First-principles data

NbPdSi (P-62m), (10-10) surface, 3.7 Å film / HSE06 hybrid DFT (remark: doubtful: it includes the strain energy of another functional's geometry) / surface energy σ 2.14 J m-2
AlCu$_{2}$Co$_{2}$(101) surface (I4/mmm), 8.2-Å-thick slab / DFT-LDA (remark: doubtful: it includes the strain energy of another functional's geometry) / surface energy σ 2.74 J m-2
In$_{3}$NiRh$_{2}$Y$_{3}$(10$\bar{1}$0) surface (P$\bar{6}$2m), 6.4-Å-thick slab / DFT-LDA (remark: doubtful: it includes the strain energy of another functional's geometry) / surface energy σ 1.67 J m-2
Ni$_{7}$As$_{2}$Te(100) surface (I4/mmm), 3.8-Å-thick slab / HSE06 hybrid DFT (remark: doubtful: it includes the strain energy of another functional's geometry) / surface energy σ 1.17 J m-2
AlB2-type ZrB2 (P6/mmm), (10-11) surface, 8.6 Å film / HSE06 hybrid DFT (remark: doubtful: it includes the strain energy of another functional's geometry) / surface energy σ 3.09 J m-2
Zn$_{2}$AgPd(110) surface (Fm$\bar{3}$m), 10.8-Å-thick slab / DFT-LDA (remark: doubtful: it includes the strain energy of another functional's geometry) / surface energy σ 1.34 J m-2
Rh$_{3}$Ir$_{7}$(010) surface (C2/m), 7.6-Å-thick slab / HSE03 (remark: doubtful: it includes the strain energy of another functional's geometry) / surface energy σ 3.24 J m-2
Sn$_{3}$HgSbAs(001) surface (P2$_{1}$/m), 8.9-Å-thick slab / GGA-PBEsol / surface energy σ 0.41 J m-2
Sn$_{3}$AuBa(100) surface (I4mm), 5.0-Å-thick slab / r2SCAN+SOC (remark: doubtful: it includes the strain energy of another functional's geometry) / surface energy σ 0.50 J m-2
AlIn$_{2}$Sc$_{5}$(100) surface (I4/mmm), 11.1-Å-thick slab / MACE-MPA-0 (machine-learned potential) / surface energy σ 1.09 J m-2
Sc$_{6}$GeTe$_{5}$(010) surface (C2/m), 12.2-Å-thick slab / MACE-MPA-0 (machine-learned potential) / surface energy σ 0.53 J m-2
Ni$_{2}$Y$_{3}$Si$_{2}$(100) surface (Immm), 10.0-Å-thick slab / vdW-DF3-opt2 (remark: doubtful: it includes the strain energy of another functional's geometry) / surface energy σ 1.66 J m-2
ordered Mg$_{0.2}$Hg$_{0.8}$Se$_{0.2}$Te$_{0.8}$(010) surface (Imm2), 4.6-Å-thick slab / MACE-MPA-0 (machine-learned potential) / surface energy σ 0.12 J m-2
W$_{2}$Ta$_{2}$C$_{3}$Si(010) surface (C2/m), 7.7-Å-thick slab / TM (remark: doubtful: it includes the strain energy of another functional's geometry) / surface energy σ 2.72 J m-2
CdBeSe$_{2}$(010) surface (Pmc2$_{1}$), 13.9-Å-thick slab / HSE06 hybrid DFT / surface energy σ 0.39 J m-2
Pt$_{3}$Te$_{2}$(0001) surface (R32), 10.6-Å-thick slab / HSE06 hybrid DFT (remark: doubtful: it includes the strain energy of another functional's geometry) / surface energy σ 1.04 J m-2